[r2SCAN+rVV10] Y3C in No. 12: maximum on-site magnetic moment = 0.10 μB, saturation magnetisation μ_0M_s = 0.12 T, magnitude of the spin polarization at the Fermi level = 34 %
[r2SCAN] ScZrZn2 in Fm-3m (remark: the magnetic order is undecided): maximum on-site magnetic moment = 0.22 μB, saturation magnetisation μ_0M_s = 0.00 T, magnitude of the spin polarization at the Fermi level = 0.0 %, energy by which FM order is favored over the best competing order = -3 meV per magnetic atom
[r2SCAN+rVV10] Ca5SnSb2 in No. 140: maximum on-site magnetic moment = 0.14 μB, saturation magnetisation μ_0M_s = 0.05 T, magnitude of the spin polarization at the Fermi level = 73 %, energy by which FM order is favored over the best competing order = 121 meV per magnetic atom
[r2SCAN] Y5In3 in No. 140: maximum on-site magnetic moment = 0.13 μB, saturation magnetisation μ_0M_s = 0.06 T, magnitude of the spin polarization at the Fermi level = 53 %, energy by which FM order is favored over the best competing order = 5 meV per magnetic atom
[r2SCAN] Zr6Ti4Sb7 in No. 162 (remark: the magnetic order is undecided): maximum on-site magnetic moment = 0.21 μB, saturation magnetisation μ_0M_s = 0.00 T, magnitude of the spin polarization at the Fermi level = 6 %, energy by which FM order is favored over the best competing order = 0.0 meV per magnetic atom
[r2SCAN+U] Li3FeF6 in No. 5: maximum on-site magnetic moment = 4.08 μB, saturation magnetisation μ_0M_s = 0.00 T, energy by which FM order is favored over the best competing order = -1 meV per magnetic atom
[r2SCAN+U] Li2MoF4 in No. 12: maximum on-site magnetic moment = 1.92 μB, saturation magnetisation μ_0M_s = 0.00 T, energy by which FM order is favored over the best competing order = -428 meV per magnetic atom
[r2SCAN] TiMnGe in No. 62: maximum on-site magnetic moment = 3.25 μB, saturation magnetisation μ_0M_s = 0.00 T, magnitude of the spin polarization at the Fermi level = 0.0 %, energy by which FM order is favored over the best competing order = -48 meV per magnetic atom
[r2SCAN+rVV10] Mn3Cl8 in No. 3: maximum on-site magnetic moment = 4.36 μB, saturation magnetisation μ_0M_s = 0.14 T, energy by which FM order is favored over the best competing order = -9 meV per magnetic atom
[r2SCAN] Sc2NH in R-3m (remark: the magnetic order is undecided): maximum on-site magnetic moment = 0.08 μB, saturation magnetisation μ_0M_s = 0.12 T, magnitude of the spin polarization at the Fermi level = 37 %, energy by which FM order is favored over the best competing order = 3 meV per magnetic atom
[r2SCAN+rVV10] Mo2S3 in No. 11 (remark: the magnetic order is undecided): maximum on-site magnetic moment = 0.10 μB, saturation magnetisation μ_0M_s = 0.02 T, magnitude of the spin polarization at the Fermi level = 31 %, energy by which FM order is favored over the best competing order = 3 meV per magnetic atom
[r2SCAN+rVV10] CrSiSe3 in P312: maximum on-site magnetic moment = 3.08 μB, saturation magnetisation μ_0M_s = 0.33 T, magnitude of the spin polarization at the Fermi level = 87 %, energy by which FM order is favored over the best competing order = 20 meV per magnetic atom